Computed values

transition-state theory on r2SCAN+rVV10 predicts that bis(ethylcyclopentadienyl)ruthenium adsorbed on a full inhibitor layer of 1-octanethiol (bound by OctSH → C8H17S* + ½ H2; 5.6 per nm²), less one molecule per cell, on clean TiN(100) (1.78 nm² cell) (remark: not checked against measurements; the reference layer relaxed to a lower form; with estimated vibrations) has a log10[k_des,mol (s⁻¹)] at 150 °C of 12.8.
transition-state theory on r2SCAN+rVV10 predicts that tetrakis(dimethylamido)hafnium adsorbed on a full inhibitor layer of CF3C2H4SH (bound by CF3C2H4SH → C3H4SF3* + ½ H2; 6.1 per nm²), less one molecule per cell, on bare (110) face of tungsten (1.48 nm² cell) (remark: not checked against measurements; the reference layer relaxed to a lower form; with estimated vibrations) has a log10[k_des,mol (s⁻¹)] at 150 °C of 12.9.
transition-state theory on optB88-vdW//r2SCAN+rVV10 gives bis(diethylamino)silane adsorbed on a full inhibitor layer of butanethiol (bound by BuSH → C4H9S* + ½ H2; 6.1 per nm²) on bare Cu(111) (1.48 nm² cell) (remark: not checked against measurements; with estimated vibrations) a log10[k_des,mol (s⁻¹)] at 150 °C of 11.8.
transition-state theory on r2SCAN+rVV10 predicts that triisobutylaluminium adsorbed on a full inhibitor layer of butanethiol (bound by BuSH → C4H9S* + ½ H2; 5.7 per nm²) on bare (0001) face of ruthenium (1.57 nm² cell) (remark: not checked against measurements; with estimated vibrations) has a log10[k_des,mol (s⁻¹)] at 150 °C of 12.4.
transition-state theory on optB88-vdW//r2SCAN+rVV10 predicts that H2 adsorbed on Cu2O(100) with 5.6 bridging OH per nm² (a model of copper's native oxide), carrying the product of CoCp(CO)2 → C7H4CoO2* + H* (by C-H scission) (1.43 nm² cell) (remark: not checked against measurements; the precursor's own reaction is doubtful) has a log10[k_des,mol (s⁻¹)] at 150 °C of 12.8, a log10[k_des,mol (s⁻¹)] at 250 °C of 12.9, a log10[k_des,mol (s⁻¹)] at 350 °C of 13.0 and a log10[k_des,mol (s⁻¹)] at 450 °C of 13.0.
transition-state theory on rev-vdW-DF2//r2SCAN+rVV10 predicts that H2 adsorbed on amorphous Ta2O5 surface with an OH density of 4.7 nm⁻² and chemisorbed O-MoO2(acac)* formed when MoO2(acac)2 reacts at O-H* and releases Hacac (1.27 nm² cell) (remark: not checked against measurements; one patch of a glass that a learned potential made; the precursor's own reaction is doubtful; the reference surface relaxed to a lower form; the slab has a lower form) has a log10[k_des,mol (s⁻¹)] at 450 °C of 13.1.
transition-state theory on rev-vdW-DF2//r2SCAN+rVV10 predicts that bis(N,N'-diisopropylacetamidinato)cobalt adsorbed on a full inhibitor layer of (dimethylamino)trimethylsilane (bound by SiMe3(NMe2) + H* → SiC3H9* + C2H7N; 0.7 per nm²) on SiOCH, modeled as methylated amorphous SiO2 with 2.8 Si-CH3 and 1.4 OH per nm² (1.45 nm² cell) (remark: not checked against measurements; one patch of a glass that a learned potential made; the slab may have a lower form; with estimated vibrations) has a log10[k_des,mol (s⁻¹)] at 150 °C of 12.5.
transition-state theory on ωB97M-V//r2SCAN+rVV10 predicts that H2 adsorbed on Si(100)-(2×1), with one H on each dimer atom, carrying the product of Si-H* + MoCp2H2 → Si-MoH2(C5H5)* + CpH (1.18 nm² cell) (remark: not checked against measurements; the precursor's own reaction is doubtful) has a log10[k_des,mol (s⁻¹)] at 150 °C of 11.6, a log10[k_des,mol (s⁻¹)] at 250 °C of 11.6, a log10[k_des,mol (s⁻¹)] at 350 °C of 11.5 and a log10[k_des,mol (s⁻¹)] at 450 °C of 11.4.
transition-state theory on rev-vdW-DF2//r2SCAN+rVV10 gives an inhibitor layer of 1-hexene (bound by BuCHCH2 → BuCHCH2*) on bare Mo(110) (1.54 nm² cell, 0.7 molecules per nm²) (remark: r2SCAN+rVV10 missed its lab check on layers' densities and losses; another form of the layer is likelier) a log10[k_des,mol (s⁻¹)] at 150 °C of -6.9, a log10[k_des,mol (s⁻¹)] at 250 °C of -1.9, a log10[k_des,mol (s⁻¹)] at 350 °C of 1.5 and a log10[k_des,mol (s⁻¹)] at 450 °C of 3.9.
transition-state theory on optB88-vdW//r2SCAN+rVV10 predicts that HfCl4 adsorbed on a full inhibitor layer of aniline (bound by aniline + OH* → C6H6N* + H2O; 4.6 per nm²) on hydroxylated monoclinic HfO2(-111) surface with 2.3 terminal and 2.3 bridging OH groups per nm² (1.31 nm² cell) (remark: not checked against measurements; with estimated vibrations) has a log10[k_des,mol (s⁻¹)] at 150 °C of 12.3.
transition-state theory on optB88-vdW//r2SCAN+rVV10 predicts that H2 adsorbed on hydroxylated monoclinic ZrO2(-111), with 4.5 bridging OH per nm², carrying the product of O-H* + Mo(MeCp)(CO)2(NO) → O-Mo(CO)2(NO)* + MeCpH (1.33 nm² cell) (remark: not checked against measurements; the reference surface relaxed to a lower form) has a log10[k_des,mol (s⁻¹)] at 150 °C of 12.0, a log10[k_des,mol (s⁻¹)] at 250 °C of 12.0, a log10[k_des,mol (s⁻¹)] at 350 °C of 12.0 and a log10[k_des,mol (s⁻¹)] at 450 °C of 12.0.
transition-state theory on ωB97M-V//r2SCAN+rVV10 gives tricarbonyl(trimethylenemethane)ruthenium adsorbed on a full inhibitor layer of pinacolborane (bound by HBpin + H* → BC6H12O2* + H2; 1.7 per nm²) on a-Si3N4 with an areal density of 4.3 per nm² for NH2 and 4.3 per nm² for NH (1.16 nm² cell) (remark: not checked against measurements; one patch of a glass that a learned potential made; the slab has a lower form; with estimated vibrations) a log10[k_des,mol (s⁻¹)] at 150 °C of 11.2 and a log10[k_des,mol (s⁻¹)] at 250 °C of 12.5.